First-principles data

| Crystal | Space group | Method | Net moment [μB/atom] |
|---|---|---|---|
| LiZnMn2Se4 | No. 82 | DFT-PBE | 0.00 |